Calculated properties

When arsenic on the germanium site (site 2 of 5) in rhombohedral ordered Sn0.3Si0.2Ge0.5 (R3m) (with 20% arsenic) is calculated with PBEsol (remark: doubtful), the N(E) within ~0.4 eV of EF is 0.168 states/eV per atom. We ran PBE on the (001) face of orthorhombic SrCaGe (Pnma) (18.4 Å thin film) and found that its conduction band minimum below the vacuum level is 2.4 eV. We ran PBEsol on arsenic on the carbon site (site 2 of 5) in 15R-silicon carbide (R3m) (1/20 substitution) and found that its calculated widest gap in the density of states around EF is 0.422 eV and its calculated electronic gap between occupied and empty levels is 0.000 eV. In the lab, undoped SiC (15R, R3m) shows a band gap of 3.02 eV. When a neutral fluorine vacancy in hexagonal Mg2LaTe3F (P-6m2) (+1.6% biaxial strain in the (0001) plane of the ordered structure, 28-atom supercell) is calculated with HSE06+D3(BJ), the calculated widest gap in the density of states around EF is 0.927 eV, the calculated electronic gap between occupied and empty levels is 0.429 eV, the net spin magnetization integrated over the cell is 0.998 Bohr magnetons and the largest on-site spin moment is 0.110 Bohr magnetons. When trigonal TaMoSSe3 (P3m1) is calculated with PBE+D3(BJ) (remark: doubtful), the N(E) within ~0.4 eV of EF is 0.379 states/eV per atom. When the (11-20) face of trigonal Ga3AlAs2Sb2 (P3m1) (4.2 Å thin film) is calculated with PBE+D3 (remark: doubtful: it includes the strain energy of another functional's geometry), the E_surf is 0.6 J m⁻². When tetragonal Pb4HfTiSn2O12 (I4mm) is calculated with PBEsol+U, the conduction-band effective mass is 0.40 m_e. We ran MACE-MPA-0 (machine-learned potential) on a neutral Cu-on-Pt antisite in CoPtCu6 (P4/mmm) (32-atom cell, from the pure elements) and found that its E_f is 0.5 eV.